{"formula": "polar orthorhombic (Pca21) Hf0.5Zr0.5O2 with Lu on 6.25% of the cation sites and compensating vacancies on 1.56% of the O sites", "case": "(001) film at 0% biaxial strain, one quasi-random Hf15Zr15Lu2O63 cell, lowest unconstrained path found for polarization reversal in 32 formula units", "xc": "DFT-PBEsol", "remark": "not checked against measurements; the path passes a structure below both polar states", "barrier height for polarization switching [meV per formula unit]": 30.6}
{"formula": "wurtzite AlN with B on 12.5% of the cation sites and La on 12.5% of the cation sites", "case": "stress-free, one quasi-random Al36B6La6N48 cell, lowest unconstrained path found for polarization reversal in 48 formula units", "xc": "DFT (LDA)", "remark": "not checked against measurements", "barrier height for polarization switching [meV per formula unit]": 36.0}
{"formula": "polar orthorhombic (Pca21) HfO₂ with La on 6.25% of the cation sites and compensating vacancies on 1.56% of the O sites", "case": "(001) thin film, in-plane biaxial strain -3%, one Hf₃₀La₂O₆₃ quasirandom supercell, homogeneous ferroelectric switching with the path passing through the tetragonal polymorph", "xc": "DFT-PBEsol", "remark": "not checked against measurements; the tetragonal structure is distorted", "barrier height for polarization switching [meV per formula unit]": 73.5, "reaction energy of polarization switching, E_final − E_initial, without dopant rearrangement [meV per formula unit]": 50.8, "half of the polarisation reversal 2P_s along the c-axis [μC cm⁻²]": 56.2}
{"formula": "polar orthorhombic (Pca21) HfO₂ with Sc on 6.25% of the cation sites and compensating vacancies on 1.56% of the O sites", "case": "(001) thin film, in-plane biaxial strain -1%, one Hf₃₀Sc₂O₆₃ quasirandom supercell, homogeneous ferroelectric switching with the path passing through the tetragonal polymorph", "xc": "HSE06 on r2SCAN+rVV10 geometries", "remark": "not checked against measurements", "barrier height for polarization switching [meV per formula unit]": 62.4}
{"formula": "cobalt-doped wurtzite ZnO (8.33% of cation sites)", "case": "stress-free, one Zn₄₄Co₄O₄₈ SQS, homogeneous ferroelectric reversal along the path through the layered-hexagonal nonpolar reference", "xc": "DFT-PBEsol", "remark": "not checked against measurements; a structure has almost no gap, so the k-mesh may be too coarse", "barrier height for polarization switching [meV per formula unit]": 121.4, "reaction energy of polarization switching, E_final − E_initial, without dopant rearrangement [meV per formula unit]": -0.1}
{"formula": "polar orthorhombic (Pca21) Hf₀.₅Zr₀.₅O₂ with Al on 6.25% of the cation sites and compensating vacancies on 1.56% of the O sites", "case": "Hf₁₅Zr₁₅Al₂O₆₃ SQS (one configuration), (001) film strained biaxially by +1%, collective polarization reversal, anions crossing the cation planes, Pbcm-mediated", "xc": "HSE06 on r2SCAN+rVV10 geometries", "remark": "not checked against measurements", "barrier height for polarization switching [meV per formula unit]": 188.9}
{"formula": "Pca2₁ HfO₂ with Sc on 3.12% and P on 3.12% of the cation sites", "case": "cell relaxed to zero stress, single Hf₃₀ScPO₆₄ SQS, all units switched together through Pbcm, oxygen penetrating the cation planes", "xc": "HSE06 on r2SCAN+rVV10 geometries", "remark": "not checked against measurements", "barrier height for polarization switching [meV per formula unit]": 199.2}
{"formula": "Mg and W co-doped wurtzite GaN (37.5% and 12.5% of cation sites, respectively)", "case": "fully relaxed, one Ga₂₄Mg₁₈W₆N₄₈ SQS, lowest unconstrained polarization switching pathway found for 48 f.u.", "xc": "DFT-PBEsol", "remark": "not checked against measurements", "barrier height for polarization switching [meV per formula unit]": 58.1}
{"formula": "Pca2₁ HfO₂ with 12.5% Ce on the cation sites", "case": "(001) film, ε_xx = ε_yy = 0%, single SQS cell (Hf₂₈Ce₄O₆₄), lowest unconstrained switching pathway found, 32 f.u. switched", "xc": "DFT-PBEsol", "remark": "not checked against measurements", "barrier height for polarization switching [meV per formula unit]": 40.5}
{"formula": "wurtzite AlN doped with Mg on 12.5% of cation sites and charge-compensated by vacancies on 4.17% of the N sites", "case": "fully relaxed, one Al₄₂Mg₆N₄₆ SQS, lowest unconstrained polarization switching pathway found for 48 f.u.", "xc": "DFT-r2SCAN", "remark": "not checked against measurements", "barrier height for polarization switching [meV per formula unit]": 69.6}
{"formula": "nitrogen-doped polar orthorhombic HfO₂ (space group Pca2_1), N on 3.12% of anion sites, compensating V_O on 1.56% of O sites", "case": "biaxially strained (-2%) (001) film, Hf₃₂O₆₁N₂ cell, single-domain reversal with the polar and non-polar spacer layers swapping roles", "xc": "DFT-PBEsol", "remark": "not checked against measurements", "barrier height for polarization switching [meV per formula unit]": 82.8, "reaction energy of polarization switching, E_final − E_initial, without dopant rearrangement [meV per formula unit]": 39.8, "half of the polarisation reversal 2P_s along the c-axis [μC cm⁻²]": 58.0}
{"formula": "polar o-phase ZrO₂ (Pca21, No. 29) with S at an anion-site fraction of 3.12%", "case": "zero stress, Zr₃₂O₆₂S₂ supercell, homogeneous switching with the polar and spacer layers exchanging roles", "xc": "DFT-PBEsol", "remark": "not checked against measurements", "barrier height for polarization switching [meV per formula unit]": 75.1, "reaction energy of polarization switching, E_final − E_initial, without dopant rearrangement [meV per formula unit]": 34.4, "half of the polarisation reversal 2P_s along the c-axis [μC cm⁻²]": 55.6}
{"formula": "polar orthorhombic (Pca21) Hf₀.₅Zr₀.₅O₂ with Ba on 6.25% of the cation sites and compensating vacancies on 3.12% of the O sites", "case": "Hf₁₅Zr₁₅Ba₂O₆₂ SQS (one configuration), (001) film strained biaxially by -2%, collective polarization reversal, anions crossing the cation planes, Pbcm-mediated", "xc": "DFT-r2SCAN", "remark": "not checked against measurements", "barrier height for polarization switching [meV per formula unit]": 119.6, "reaction energy of polarization switching, E_final − E_initial, without dopant rearrangement [meV per formula unit]": -0.5, "half of the polarisation reversal 2P_s along the c-axis [μC cm⁻²]": 59.2}
{"formula": "polar Pca2₁ ZrO₂ with cation-site Sc and anion-site Cl fractions of 6.25% and 3.12% respectively", "case": "cell relaxed to zero stress, single Zr₃₀Sc₂O₆₂Cl₂ SQS, all units switched together through Pbcm, oxygen penetrating the cation planes", "xc": "DFT (LDA)", "remark": "not checked against measurements", "barrier height for polarization switching [meV per formula unit]": 109.6, "reaction energy of polarization switching, E_final − E_initial, without dopant rearrangement [meV per formula unit]": 1.8, "half of the polarisation reversal 2P_s along the c-axis [μC cm⁻²]": 61.8}
{"formula": "w-ZnS", "case": "stress-free, lowest unconstrained path found for polarization reversal in 48 formula units", "xc": "r2SCAN+rVV10", "remark": "not checked against measurements", "barrier height for polarization switching [meV per formula unit]": 87.8}
{"formula": "Zr-doped wurtzite Al₀.₇₅Sc₀.₂₅N with Zr on 6.25% of cation sites and charge-compensating vacancies on 2.08% of cation sites", "case": "(0001)-oriented film at 0% epitaxial strain, biaxial, one Al₃₂Sc₁₂Zr₃N₄₈ special quasirandom structure, uniform switching through the hexagonal layered (h-BN-type) phase", "xc": "HSE06 on r2SCAN+rVV10 geometries", "remark": "not checked against measurements", "barrier height for polarization switching [meV per formula unit]": 198.9}